At the PBEsol ΔSCF on r2SCAN+rVV10 geometries level, a surface Mo atom (bonded to 2 O and 10 Mo, and to O of the adsorbate; 1.1 Å below the adsorbate-free surface's top heavy atom) beside intact adsorbed HCOOH on Mo(110), with half a layer of O in threefold hollows (2×1) (coverage 0.89 per nm²) (remark: at best metastable, as a reacted form is lower) shows a Mo 3d5/2 binding energy (referenced to the Fermi level, calibrated to one measured line) of 228.35 eV and a Mo 3d5/2 relative binding energy (substrate line set to zero) of 0.45 eV.